Simulation summary

Sc₃FeAl₃Ge₂ in P6̄2m by r2SCAN+SOC → orbital magnetic moment of iron with spins along c 0.052 μ_B, μ_orb of Fe (spins ∥ a) 0.039 μ_B
Ru(0001) on TiC(110) (rock salt structure) by r2SCAN+rVV10 → interfacial cleavage energy 4.90 J m⁻², work of adhesion (capped at twice the metal surface energy) 4.90 J m⁻², equilibrium wetting angle θ_eq 59 deg
LaAuSb in P63/mmc, neutral Sb vacancy, Sb-rich by r2SCAN+rVV10 → energy of formation with atoms fixed at their unrelaxed positions 3.38 eV
film of hexagonal WN (101̄0) on orthorhombic Pd₃S (001) by r2SCAN+rVV10 → work of separation (WoS) 1.55 J m⁻²